Simulation summary

Q: What does HSE give for N replacing O near the interface of an amorphous SiO2 layer on amorphous InGaZnO4 (2.5 Å into the amorphous InGaZnO4 from interface 1, at a site bonded to 1 Ga + 1 In + 1 Zn) (remark: one site in one model; a metastable level; the glass itself may hold the carrier; this method missed its lab check)?
A: The (0/-1) charge transition level above the a-InGaZnO4 VBM is 1.70 eV, the E_CBM(a-InGaZnO4) − ε(0/-1) is 0.93 eV, the (0/-1) charge transition level above the a-SiO2 VBM is 2.07 eV and the E_CBM(a-SiO2) − ε(0/-1) is 5.40 eV.